Simulation summary

compound, symmetry, functional, remark, calculated bandgap energy [eV]
Sm(NH2SO3)3·H2O, "P-1, no. 2", HSE06, 4f levels left out, 7.1